With RPBE//r2SCAN+rVV10, we obtain for the etch reaction NiCl2(s) + 2 THF(g) → NiCl2(THF)2(g) of NiCl2 (bulk) (R-3m) (remark: only r2SCAN+rVV10 has a lab check's verdict) an overall reaction energy per atom removed of 0.37 eV.
Calculations on the reaction Zn* + 2 F* + HI(g) → Zn vacancy + ZnFI(g) + HF(g) at a top Zn atom (originally bonded to 5 F) on (110) ZnF2 surface (1.65 nm² cell) with RPBE//r2SCAN+rVV10 (remark: r2SCAN+rVV10 missed its lab check on which materials etch) yield an overall reaction energy per atom removed of 0.93 eV.
Calculations on the reaction Ga* + 3 F* + Al(CH3)3(g) → Ga vacancy + GaF2(CH3)(g) + AlF(CH3)2(g) at a top Ga atom (originally bonded to 5 F) on fivefold-coordinated site on GaF3(01-12) (2.01 nm² cell) with rev-vdW-DF2//r2SCAN+rVV10 (remark: r2SCAN+rVV10 missed its lab check on which materials etch) yield an overall reaction energy per atom removed of 2.10 eV.
With ωB97M-V//r2SCAN+rVV10, we obtain for the etch reaction ZrF4(s) + 3 HCOOH(g) → ZrF(HCOO)3(g) + 3 HF(g) of ZrF4 (bulk) (C2/c) (remark: only r2SCAN+rVV10 has a lab check's verdict) an overall reaction energy per atom removed of 3.08 eV.
Calculations on the reaction Mg* + 2 F* + HI(g) → Mg vacancy + MgFI(g) + HF(g) at a top Mg atom (originally bonded to 5 F) on MgF2(110) (1.58 nm² cell) with r2SCAN+rVV10 (remark: this method missed its lab check on which materials etch) yield an overall reaction energy per atom removed of 5.92 eV.
With RPBE//r2SCAN+rVV10, we obtain for the reaction Al* + 3 F* + Al(CH3)3(g) → Al vacancy + AlF2(CH3)(g) + AlF(CH3)2(g) at a top Al atom (originally bonded to 5 F) on α-AlF3(11-20) slab (1.39 nm² cell) (remark: r2SCAN+rVV10 missed its lab check on which materials etch) an overall reaction energy per atom removed of 1.81 eV.
With ωB97M-V//r2SCAN+rVV10, we obtain for the reaction La* + 3 Cl* + 2 pyridine(g) → La vacancy + LaCl3(py)2(g) (py = pyridine) at a top La atom (originally bonded to 8 Cl) on (10-10) LaCl3 surface (1.96 nm² cell) (remark: not checked against measurements) an overall reaction energy per atom removed of 2.87 eV.
Calculations on the etch reaction SnF4(s) + 3 HCl(g) → SnFCl3(g) + 3 HF(g) of SnF4 (bulk) (I4/mmm) with r2SCAN+rVV10 yield an overall reaction energy per atom removed of 0.99 eV.